First-principles data

[r²SCAN] GeSiS4 (I-4): Kurtz–Perry effective second-harmonic generation coefficient d_KP = 17.3 pm/V, largest nonlinear optical coefficient d with fundamental and second harmonic polarised in the same direction = 23.6 pm/V, Miller's delta = 0.241 pm/V
[r²SCAN+rVV10 and r²SCAN] 3R-MoTe2 (R3m): max. thickness-shear k² = 4.3 %, largest effective transverse piezoelectric coefficient of a clamped film = 0.77 C m⁻², max. energy harvesting FoM = 3.3 GPa